Simulation summary

Task: estimate the LDA result for a two-dimensional (2D) nanosheet of monoclinic Ge2 I6 Sr1 (C2/m) (1L).
Answer: ionization energy 6.35 eV

Task: estimate the LDA result for rhombohedral Ge3 S2 Se2 Sn1(11-20) surface (R3m) (slab thickness = 9.8 Å).
Answer: ionization energy 4.71 eV

Q: What does r2SCAN give for the (010) surface of Cd2OS (Cm) (3.9 Å film)?
A: The ionization energy is 6.26 eV.

Task: estimate the LDA result for the (010) surface of YSbS3 (P21/m) (12.2 Å film).
Answer: ionization energy 5.21 eV